* juangodoyite Na2Cu(CO3)2 (P21/c): HSE06 hybrid DFT theoretical band gap E$_{g}$ 3.7 eV
* CaLa2SnC (P4/mmm): r2SCAN meta-GGA density of states at the Fermi level with spin-orbit coupling 0.16 per eV per atom
* Ca$_{2}$YRuO$_{6}$ (Pc, no. 7), Mössbauer signal from 99Ru nuclei: r2SCAN meta-GGA Ru isomer shift relative to Ru metal 0.07 mm/s, Ru Mössbauer quadrupole coupling constant e²qQ -0.22 mm/s, principal component of the electric field gradient at the ruthenium site -2.81 ×10²¹ V/m², asymmetry parameter η of the Ru EFG tensor 0.43
* YCuGa (Pnma, no. 62): r2SCAN meta-GGA stiffness matrix element C$_{11}$ 145 GPa, stiffness matrix element C$_{12}$ 39.3 GPa, stiffness matrix element C$_{13}$ 54.1 GPa, stiffness matrix element C$_{22}$ 180 GPa, stiffness matrix element C$_{23}$ 68.5 GPa, stiffness matrix element C$_{33}$ 143 GPa
* TlGeSbO4 (P21/m): r2SCAN+rVV10 ΔE$_{f}$ -1.4 eV per atom
* BaSrSn3 (Cmcm): r2SCAN meta-GGA absorption cross section per unit volume of a small sphere in water from 400 to 700 nm 14 μm²/μm³, absorption cross section per unit volume of a small sphere in water from 700 to 1350 nm 7.4 μm²/μm³
* Li$_{2}$BaIn$_{2}$Sn$_{2}$ (R$\bar{3}$m, no. 166): r2SCAN meta-GGA number of electrons in occupied 5p states per Ba atom 6.0, Ba 5p-band center vs. E$_{F}$ (occupied states) -14.57 eV, number of electrons in occupied 5s states per In atom 1.1, In 5s-band center vs. E$_{F}$ (occupied states) -6.64 eV, number of electrons in occupied 5p states per In atom 2.4, In 5p-band center vs. E$_{F}$ (occupied states) -3.56 eV
* tungsten digermanide (Pnma, no. 62): r2SCAN meta-GGA absorption cross section per unit volume of a small sphere in water from 400 to 700 nm 4.6 μm²/μm³, absorption cross section per unit volume of a small sphere in water from 700 to 1350 nm 1.9 μm²/μm³